ωB97M-V/C-PCM//B3LYP-D4 gives NH4⁺-assisted cleavage by F⁻ of the Ge–Si bond in a GeH3-SiH3 cluster representing SiGe in water (3 further explicit waters, etchant at 1 mol/L, its parts already together, direct path with no adduct) (remark: this method missed its lab check; no saddle was found, so a constrained structure stands in for it) a Gibbs energy at 25 °C of transition state 1 (Ge–F formation with Ge–Si scission) with respect to the infinitely separated reactants of 173.5 kJ mol⁻¹ and a G(TS2) − ΣG(isolated reactants) for the Ge–O bond-forming step at 25 °C of 173.2 kJ mol⁻¹.